Simulation summary

[r²SCAN] SnCu3 [#194]: ΔH_f = 0.03 eV per atom; vs measured: SnCu3 (ε): formation enthalpy -31 kJ/mol (298 K)
[r²SCAN] NbC8 [#191]: volume = 9.4 Å3/atom